Computed values

| crystal | space group | case | theory | remark | result |
|---|---|---|---|---|---|
| Ga1 Ni14 V1 | P4/mmm | - | DFT-PBEsol | - | electronic density of states near the Fermi level (within about 0.4 eV) 1.381 states/eV per atom; spin polarisation in the vicinity of the Fermi level -35.40 %; maximum site-projected spin moment 0.648 μ_B |
| C2 P2 Ti1 V3 | P3m1 | neutral nitrogen interstitial (N_{i}), 32-atom simulation cell | TASK | - | electronic density of states near the Fermi level (within about 0.4 eV) 0.402 states/eV per atom |
| Ba1 Ge2 Sn2 | I4/mmm | strontium dopant on a barium site (SrBa), site fraction 1/5 | DFT-PBEsol | - | electronic density of states near the Fermi level (within about 0.4 eV) 0.384 states/eV per atom |
| Ni2 Pt1 Sc3 | P4/mmm | zirconium dopant on a scandium site (ZrSc) (8-fold site), site fraction 1/12 | DFT (r2SCAN) | - | electronic density of states near the Fermi level (within about 0.4 eV) 0.644 states/eV per atom |
| TaFeCoGa | F-43m | - | MS2 | - | electronic density of states near the Fermi level (within about 0.4 eV) 0.433 states/eV per atom; spin polarisation in the vicinity of the Fermi level 94.14 %; maximum site-projected spin moment 0.804 μ_B |
| Co1 Pt7 | Fm-3m | - | PBEsol+SOC | - | electronic density of states near the Fermi level (within about 0.4 eV) 1.378 states/eV per atom; maximum site-projected spin moment 2.044 μ_B; maximum on-site orbital magnetic moment (absolute value) 0.048 μ_B |
| Al4 Cu2 Ir2 Ru1 | C2 | manganese dopant on a ruthenium site (MnRu), site fraction 1/4 | BEEF-vdW | - | electronic density of states near the Fermi level (within about 0.4 eV) 0.625 states/eV per atom; spin polarisation in the vicinity of the Fermi level 4.55 %; total spin moment ms of the cell 3.218 μ_B; maximum site-projected spin moment 2.091 μ_B |
| Au4 In2 Pd1 | Cmmm | - | HISS | - | electronic density of states near the Fermi level (within about 0.4 eV) 0.293 states/eV per atom |
| IrNi5 | Amm2 | neutral Ir vacancy, 36-atom cell | DFT-PBEsol | - | electronic density of states near the Fermi level (within about 0.4 eV) 1.604 states/eV per atom; spin polarisation in the vicinity of the Fermi level -47.11 %; total spin moment ms of the cell 21.3 μ_B; maximum site-projected spin moment 0.769 μ_B |
| Ir4 Zr3 | R-3 | platinum dopant on an iridium site (PtIr) (14-fold site), site fraction 1/16 | HSE12s | - | electronic density of states near the Fermi level (within about 0.4 eV) 0.463 states/eV per atom |
| Gd2Ni8SiGe | Immm | - | DFT-PBEsol | - | electronic density of states near the Fermi level (within about 0.4 eV) 0.643 states/eV per atom; spin polarisation in the vicinity of the Fermi level 1.89 %; VRH shear modulus G 73.56 GPa; E_VRH 192.2 GPa; maximum zone-centre phonon frequency ω_max of the modelled cell 392.1 cm-1; maximum site-projected spin moment 6.953 μ_B |
| Y5C | R-3m | neutral C interstitial, 24-atom cell | r²SCAN+D3(BJ)+SOC | - | electronic density of states near the Fermi level (within about 0.4 eV) 1.087 states/eV per atom |
| Au4 Ca1 Pt2 | I4/mmm | - | r²SCAN-L | - | electronic density of states near the Fermi level (within about 0.4 eV) 0.419 states/eV per atom |
| Ta4AlC3 MAX phase | - | - | vdW-DF-cx | - | electronic density of states near the Fermi level (within about 0.4 eV) 0.303 states/eV per atom |
| B2 PdCu | - | hafnium dopant on a copper site (HfCu), dopant: Hf, 25% | vdW-DF3-opt1 | doubtful: the average over energy may be far from the value at the Fermi level itself, and can even change the other way | electronic density of states near the Fermi level (within about 0.4 eV) 0.386 states/eV per atom |
| Mo4 S6 Se4 Ta1 | Cm | iodine dopant on a selenium site (ISe) (site 2 of 4), site fraction 1/8 | DFT (r2SCAN) | - | electronic density of states near the Fermi level (within about 0.4 eV) 0.147 states/eV per atom |
| Fe12 Pd3 Pt1 | Im-3m | - | DFT-PBEsol | - | electronic density of states near the Fermi level (within about 0.4 eV) 1.171 states/eV per atom; spin polarisation in the vicinity of the Fermi level -43.04 %; maximum site-projected spin moment 2.636 μ_B; magnetocrystalline anisotropy energy (positive for an easy axis) 0.000 meV per atom; magnetocrystalline anisotropy energy per unit volume (positive values favor an easy axis) 0.000 MJ/m³; orbital contribution to the magnetic moment of the most magnetic element 0.067 μ_B |
| Ru1 Ta2 | Cmcm | neutral tantalum vacancy defect (VTa) (next to 4 Ru and 10 Ta), 36-atom simulation cell | HISS | - | electronic density of states near the Fermi level (within about 0.4 eV) 0.384 states/eV per atom |
| LaZnSn | P63/mmc | - | HSEsol | - | electronic density of states near the Fermi level (within about 0.4 eV) 0.182 states/eV per atom |
| Al1 Mo3 N6 W2 | P3m1 | neutral tungsten vacancy defect (VW) (site 2 of 2), 48-atom simulation cell | r²SCAN-L | - | electronic density of states near the Fermi level (within about 0.4 eV) 0.525 states/eV per atom |
| Ca1 In4 Mg6 | P-6m2 | neutral indium vacancy defect (VIn) (6-fold site), 33-atom simulation cell | hybrid DFT (HSE06) | - | electronic density of states near the Fermi level (within about 0.4 eV) 0.313 states/eV per atom |
| Ge1 Ni1 Sr2 | R3m | aluminum dopant on a germanium site (AlGe), site fraction 1/7 | hybrid DFT (HSE06) | - | electronic density of states near the Fermi level (within about 0.4 eV) 0.611 states/eV per atom |
| Al4 In1 Sr2 Zn3 | P-4m2 | neutral zinc vacancy defect (VZn) (4-fold site), 30-atom simulation cell | hybrid DFT (HSE06) | - | electronic density of states near the Fermi level (within about 0.4 eV) 0.298 states/eV per atom |
| Co1 S1 Se1 Ti3 Zr3 | P-6 | - | WC | - | electronic density of states near the Fermi level (within about 0.4 eV) 0.848 states/eV per atom |
| Ba2AgCu | P-1 | neutral Ba vacancy (7-fold site), 32-atom cell | DFT-PBEsol | - | electronic density of states near the Fermi level (within about 0.4 eV) 0.729 states/eV per atom |
| Cu6 Ga1 O8 | I4/mmm | cobalt dopant on a copper site (CoCu), site fraction 1/12 | DFT (r2SCAN) | doubtful: the cells may be in different spin or electronic states, so their differences needn't come from the stated change | electronic density of states near the Fermi level (within about 0.4 eV) 0.200 states/eV per atom |
| Ag1 La2 Si3 | Fmmm | yttrium dopant on a lanthanum site (YLa) (next to 4 Ag and 8 Si), site fraction 1/8 | DFT-PBEsol | - | electronic density of states near the Fermi level (within about 0.4 eV) 0.398 states/eV per atom |
| Al1 Ba1 Cu1 Zn1 | R3m | cadmium dopant on an aluminum site (CdAl), site fraction 1/8 | N12 | - | electronic density of states near the Fermi level (within about 0.4 eV) 0.530 states/eV per atom |
| As3 Ni4 Sn1 Sr2 | P-4m2 | lead dopant on a tin site (PbSn), site fraction 1/4 | hybrid DFT (HSE06) | - | electronic density of states near the Fermi level (within about 0.4 eV) 0.431 states/eV per atom |
| 1T-NbSe2 | P-3m1 | lead dopant on a niobium site (PbNb), dopant: Pb, 25% | hybrid DFT (HSE06) | - | electronic density of states near the Fermi level (within about 0.4 eV) 0.280 states/eV per atom |
| SrPt2CuGa | I-4m2 | Ag substituting for Cu, 1 in 5 | hybrid DFT (HSE06) | - | electronic density of states near the Fermi level (within about 0.4 eV) 0.325 states/eV per atom |
| Ni12 Zr1 | C2/m | - | DFT (r2SCAN) | - | electronic density of states near the Fermi level (within about 0.4 eV) 1.220 states/eV per atom; spin polarisation in the vicinity of the Fermi level -64.18 %; maximum site-projected spin moment 0.605 μ_B |